First-principles data

compound  case  functional  remark  result
Li-substituted CdTe (F-43m, 6.25% Li occupancy on the Cd site, 9.0×10²⁰ cm⁻³)  periodically repeated neutral impurity, at the pure host's r2SCAN+rVV10 lattice constants, SOC not included  LAK on r2SCAN geometries  not checked against measurements  hole–dopant scattering potential (rms matrix element × cell volume) for states 0.68 Å⁻¹ apart and 0.19 eV from the band edge 20 eV Å³
Mg-substituted GaSb (F-43m, Ga-site dopant fraction 6.25%, dopant concentration 1.1×10²¹ cm⁻³)  periodically repeated neutral impurity, at the pure host's r2SCAN+rVV10 lattice constants, SOC not included  LAK on r2SCAN geometries  not checked against measurements  hole–dopant scattering potential (rms matrix element × cell volume) for states 0.73 Å⁻¹ apart and 0.32 eV from the band edge 65 eV Å³